Computed values

When a N-on-O substitution in α-gallium(III) oxide (space group R-3c) (charge state +5, N relaxed off-center, resembling an interstitial–vacancy pair) is calculated with r2SCAN, the on-site force constant of N (softest direction) is 5.7 eV/Å², the on-site force constant of N (intermediate direction) is 50.3 eV/Å² and the on-site force constant of N (stiffest direction) is 51.3 eV/Å².